- Br4 Cs2 Pb1 (space group C2/m), under biaxial strain of -2% in the (010) plane: GGA-PBEsol static εr 12
- Cl2 H1 K3 (space group P-3m1): r²SCAN static εr 6
- Ag2 Cs2 S4 Zr1 (space group C222): GGA-PBEsol static εr 9
- lead(IV) fluoride (space group I41/amd): r²SCAN static εr 9